Computed values

Calculations on a Si dangling bond (backed by three Si, a model of the Pb1 centre) near the interface of nitrided SiO2/Si(001) system (0.6 Å into the Si from interface 2, Fermi level at the VBM of Si, against H2 molecules) with HSE06 (remark: one site in one model; not checked against measurements) yield an E_f from the H-passivated site, q = +1 of 1.36 eV, an E_f from the H-passivated site, q = 0 of 1.24 eV and an E_f from the H-passivated site, q = -1 of 2.12 eV.
With HSE06, we obtain for a dangling bond of Si3≡C• type near the SiO2 interface with both polar faces of 4H-SiC (model 2) (1.0 Å into the 4H-SiC from interface 2, the C face, (000-1), of 4H-SiC against SiO2, Fermi level at the VBM of 4H-SiC, against H2 molecules) (remark: one site in one model; not checked against measurements) an E_f from the H-passivated site, q = +1 of 2.37 eV, an E_f from the H-passivated site, q = 0 of 2.10 eV and an E_f from the H-passivated site, q = -1 of 3.69 eV.
With HISS, we obtain for a near-interfacial Si DB (back bonds to two Si and one O) in the HfO2/SiO2/Si(001) structure with a nitrided SiO2 layer (0.4 Å into the Si from interface 4, the lower (001) face of Si against SiO2, Fermi level at the VBM of Si, against H2 molecules) (remark: one site in one model; not checked against measurements) an E_f from the H-passivated site, q = +1 of 1.11 eV, an E_f from the H-passivated site, q = 0 of 1.45 eV and an E_f from the H-passivated site, q = -1 of 2.90 eV.